First-principles data

Formula; Symmetry; Functional; Remark; Formation energy per atom [eV atom⁻¹]
Na3ScF2Br4; I4/mmm; DFT (PBE); -; -2.14
Sn2GeSi7; Imm2; DFT (PBEsol); -; 0.10
BiSbSe4; P-6m2; PET-MAD-S 1.6 (machine-learned potential); doubtful: it includes the strain energy of another functional's geometry; 0.00
Li2ZrWO6; R3; TPSS; doubtful: it includes the strain energy of another functional's geometry; -2.57